Calculated properties

Ru in place of one Ti atom 4.2 Å below the Si-terminated C49-TiSi2(021) surface, axes a < c < b
functional: rev-vdW-DF2
remark: this method missed its lab check on pure metals; the real surface would probably be partly covered by its own adatoms
substitution energy (Ru taken from solid Ru, Ti returned to solid Ti): 1.72 eV
segregation energy (from the like site 4.5 Å deep, negative if this site is favored): -0.07 eV